DFT results

Task: estimate the vdW-DF result for the (010) surface plane of orthorhombic scandium indium aluminum nitride (Sc3InAlN5) (Imm2) (9.0 Å thick) (remark: doubtful: it includes the strain energy of another functional's geometry).
Answer: E_surf 1.0 J/m^2

Q: What does revPBE give for Tl2TiF6 (P-3m1)?
A: The calculated VBM–CBM gap is 3.7 eV.

Q: What does DFT (PBE) give for monoclinic scandium indium nitride (Sc4InN5) (C2/m) (remark: doubtful: it includes the strain energy of another functional's geometry)?
A: The ΔEf is -1.7 eV/atom.

Q: What does PBE0@PBE give for the (11-20) surface plane of trigonal gallium aluminum nitride (GaAlN2) (P3m1) (9.4 Å thick)?
A: The calculated VBM–CBM gap is 4.3 eV.

Task: estimate the DFT (PBE) result for neutral interstitial Ge in monoclinic SiGe5N8 (Pm) (28-atom host supercell, chemical potentials taken from the elemental phases) (remark: doubtful: it includes the strain energy of another functional's geometry).
Answer: defect formation enthalpy ΔHf 4.7 eV

Q: What does DFT (PBEsol) give for rhombohedral Pb2SSe(10-10) surface (R-3m) (6.1 Å thick)?
A: The ionization energy is 4.3 eV.

Q: What does DFT (PBEsol) give for a (010) thin film of intermetallic NbMn (t_film ≈ 11 Å, surface ∥ parent {110}_cubic, outermost Mn → Ti)?
A: The mean NN distance is 2.560 Å, the distance between the outermost atomic planes is 9.121 Å and the nearest-neighbour distance from a substitution site to the rest of the slab is 2.563 Å.

Task: estimate the DFT-LDA result for trigonal SnSSe (P3m1).
Answer: mean atomic volume 23 A^3/atom

Task: estimate the DFT (PBEsol) result for Mn2AlB2 MAB phase(100) surface (5.7 Å thick).
Answer: magnetization M 0.5 μB per atom

Task: estimate the MACE-MPA-0 (machine-learned potential) result for orthorhombic intermetallic TaZrNb2W2 (Pmma).
Answer: shear modulus (VRH average) 66.90 GPa, aggregate Young's modulus Y (VRH) 179.1 GPa and maximum zone-centre phonon frequency ω_max of the modelled cell 242.4 cm^-1

Task: estimate the DFT (PBEsol) result for a neutral S monovacancy (next to 4 Sc and 1 V) in tetragonal ScVSi2S2 (P4mm) (24-atom host supercell, chemical potentials taken from the elemental phases) (remark: doubtful: it includes the strain energy of another functional's geometry).
Answer: defect formation enthalpy ΔHf 3.0 eV

Q: What does DFT-LDA give for the (110) surface of MnFePdNi (Pmm2) (6.4 Å film)?
A: The density of electronic states g(E) within roughly 0.2 eV on either side of the Fermi level is 0.916 states/eV per atom, the spin polarization near the Fermi level is -64.67 % and the largest single-site spin moment (m_max) is 3.785 μB.

Task: estimate the DFT (PBEsol) result for rhombohedral intermetallic AuAg(11-20) surface (R-3m) (8.6 Å thick).
Answer: E_surf 1.2 J/m^2

Q: What does PET-OMat-S (machine-learned potential) give for rhombohedral nickel tin antimonide (NiSnSb2) (R3m)?
A: The C44 is 6.16 GPa, the polycrystalline Poisson's ratio ν (Hill average) is 0.419, the longitudinal acoustic velocity (polycrystalline average) is 3.218 km/s, the polycrystalline transverse sound velocity is 1.202 km/s and the Debye characteristic temperature from elastic data is 132.5 K.

Task: estimate the PBE+D4 result for the (100) surface plane of orthorhombic indium aluminum nitride (In2AlN3) (Cmc21) (15.4 Å thick).
Answer: electron affinity χ 4.4 eV

Task: estimate the DFT (PBEsol) result for a 2D sheet of 1T-TiSe2 (2 ML).
Answer: density of electronic states g(E) within roughly 0.2 eV on either side of the Fermi level 0.289 states/eV per atom